DFT results

| formula | symmetry | functional | remark | E_mix (ref. SrZnSi and SrZnGe, both P-6m2) [meV per atom] |
|---|---|---|---|---|
| Sr3Zn3Si2Ge | R32 | r2SCAN+D3(BJ) | doubtful: it includes the strain energy of another functional's geometry | -0.350 |